First-principles data

## RuNiGe₂(001) surface (P2₁, #4), 4.7 Å film
revPBE results
remark: doubtful: it includes the strain energy of another functional's geometry
surface energy: 1.0 J/m²

## alpha-cristobalite SiO₂, Va_Si⁰ center, 24-atom cell
revPBE results
net spin moment of the cell: 4 μB
largest spin moment on one atom: 0.916 μB

## Zr₆C₂PN (R3, #146)
PBE results
volume: 16 Å³ per atom

## HfN (P63/mmc), (10-10) surface, 10.8 Å film
PBEsol results
work function: 3.8 eV
experimental value: HfN (Fm-3m): work function 3.7 eV